## Al<sub>3</sub>IrRu<sub>4</sub>Ti<sub>2</sub> (P4mm)
LAK results
calculated band gap: 0.00 eV

## NbNi2Ga (P4/mmm)
rSCAN results
density of electronic states g(E) within roughly 0.2 eV on either side of the Fermi level: 0.648 states/eV per atom
Fermi-surface average of v<sub>F</sub>: 4.657 10⁵ m/s

## α-PbF2 (Pnma), +1% biaxial strain in the (010) plane
HSE06@PBE results
calculated band gap: 5.55 eV
measured: unstrained PbF2 (CaF2 type, Fm-3m): band gap 5.0 eV (approximate)

## FeO<sub>2</sub>Zn (C2/m), using the FeNiO<sub>2</sub> cell parameters
DFT-PBE results
maximum atom-resolved spin moment: 3.255 μB